DFT results

With PBEsol, we obtain for ordered Sn0.25Si0.75O2 (No. 5) an a of 7.219 Å, a unit cell dimension c of 7.238 Å, a density of 2.929 g/cc, an average distance from each atom to its closest neighbor of 1.651 Å and a cell angle beta (conventional cell) of 90.40 deg.